Calculated properties

* WGeSi (I4mm), substitutional tin impurity at the germanium site, 1-in-9 replacement: MS2 (remark: doubtful: it includes the strain energy of another functional's geometry) substitutional energy 1.12 eV
* Si₆C₅Ge (P1), substitutional antimony impurity at the germanium site, 1-in-4 replacement: DFT (PBEsol) substitutional energy 2.15 eV
* YNi₅ (P6/mmm), substitutional strontium impurity at the yttrium site, 1-in-6 replacement: MACE-MPA-0 (machine-learned potential) substitutional energy 1.82 eV
* In4Sn3Pb (I-42m), Bi substituting for Pb, 1 in 4: PET-OMAD-S (machine-learned potential) substitutional energy -0.17 eV
* Nb₄As₃P (Cm), substitutional antimony impurity at the phosphorus site, 1-in-6 replacement: PET-OMAD-S (machine-learned potential) substitutional energy 2.22 eV
* Si₂GeSn (P3m1), substitutional gallium impurity at the silicon site (next to 1 Si and 3 Sn), 1-in-18 replacement: r2SCAN meta-GGA (remark: doubtful: it includes the strain energy of another functional's geometry) substitutional energy 0.03 eV
* Ag₂Se (P2₁2₁2₁), substitutional bismuth impurity at the selenium site, 1-in-8 replacement: SCAN (remark: doubtful: it includes the strain energy of another functional's geometry) substitutional energy 1.18 eV
* A15 Nb₃Au, substitutional platinum impurity at the gold site, 1-in-8 replacement: AM05 (remark: doubtful: it includes the strain energy of another functional's geometry) substitutional energy -1.18 eV
* Ge₃Si (P1), substitutional aluminum impurity at the germanium site (site 1 of 9), 1-in-27 replacement: DFT-LDA (remark: doubtful: it includes the strain energy of another functional's geometry) substitutional energy 0.39 eV
* A15 V₃Si, substitutional hafnium impurity at the vanadium site, 1-in-24 replacement: PET-MAD-S 1.6 (machine-learned potential) substitutional energy 1.00 eV
* CaSi₂ (C2/m), substitutional strontium impurity at the calcium site, 1-in-12 replacement: r2SCAN meta-GGA substitutional energy 0.27 eV
* In2GaP2Bi (P3m1), Sn substituting for Bi, 1 in 4: PET-OMat-S (machine-learned potential) substitutional energy 0.08 eV
* Li5NCl2 (R-3m), Si substituting for N, 1 in 4: DFT (PBEsol) substitutional energy 3.53 eV
* AlB2-type MnB₂, substitutional nickel impurity at the manganese site, 1-in-8 replacement: DFT (PBE) substitutional energy 1.67 eV
* InAlN₂ (R3m), substitutional selenium impurity at the nitrogen site (next to 1 Al and 3 In), 1-in-14 replacement: DFT (PBEsol) substitutional energy 2.79 eV
* AlBN2 (Cm), O substituting for N (site 5 of 6), 1 in 18: rev-vdW-DF2 substitutional energy -2.17 eV
* WMoSSe₃ (P3m1), substitutional antimony impurity at the molybdenum site, 1-in-4 replacement: vdW-DF-C09 (remark: doubtful: it includes the strain energy of another functional's geometry) substitutional energy 4.81 eV
* hcp Ir (P6₃/mmc), substitutional nickel, 1-in-36 replacement: r2SCAN meta-GGA (remark: doubtful: it includes the strain energy of another functional's geometry) substitutional energy -0.01 eV
* Ba2SrPt3Sb3 (R32), Sn substituting for Sb, 1 in 12: PET-OMat-S (machine-learned potential) substitutional energy 0.47 eV
* Zn₄TeSe₃ (P4̄3m), substitutional phosphorus impurity at the tellurium site, 1-in-4 replacement: r2SCAN meta-GGA substitutional energy 1.27 eV
* Nb₂AlC MAX phase (P6₃/mmc), substitutional gallium impurity at the aluminum site, 1-in-8 replacement: DFT (PBE) substitutional energy -0.01 eV
* MAX-phase Ti₂CGe, substitutional zirconium impurity at the titanium site, 1-in-16 replacement: PET-OMAD-S (machine-learned potential) substitutional energy 0.32 eV
* BaSrTi₂O₆ (Cm), substitutional iron impurity at the titanium site (site 1 of 2), 1-in-6 replacement: DFT (PBEsol) substitutional energy 6.36 eV
* HfGe2SiO8 (Pmmm), Ga substituting for Ge (site 1 of 2), 1 in 6: DFT (PBE) substitutional energy 0.75 eV
* SnSi₂ (P3m1), substitutional aluminum impurity at the silicon site (site 6 of 8), 1-in-32 replacement: PET-OMat-S (machine-learned potential) substitutional energy 0.04 eV
* CuInTe2 (I-42d), Hg substituting for In, 1 in 8: MACE-MPA-0 (machine-learned potential) substitutional energy 0.51 eV
* TiRuGe (P4/nmm), substitutional zinc impurity at the germanium site, 1-in-8 replacement: vdW-DF-cx (remark: doubtful: it includes the strain energy of another functional's geometry) substitutional energy 1.49 eV
* Sn₃SiGe₄ (P3m1), substitutional indium impurity at the silicon site, 1-in-4 replacement: PET-OMat-S (machine-learned potential) substitutional energy -0.14 eV
* Sr₂TiNbO₆ (I4/m), substitutional lanthanum impurity at the strontium site, 1-in-6 replacement: MACE-MPA-0 (machine-learned potential) substitutional energy -0.21 eV
* P (Cmce), substitutional selenium, 1-in-24 replacement: PBE+D3(BJ) substitutional energy 0.89 eV
* Sc3In2N5 (C2/m), Zn substituting for In, 1 in 6: DFT-LDA (remark: doubtful: it includes the strain energy of another functional's geometry) substitutional energy 1.04 eV
* CdZnTe2 (P3m1), Li substituting for Zn, 1 in 9: SevenNet-0+D3(BJ) (machine-learned potential) substitutional energy -0.77 eV